DFT results

tetragonal Mg1 Sc4 Zn5(1 0 5) surface (P4/mmm) by r2SCAN => γ_surf 1.34 J m-2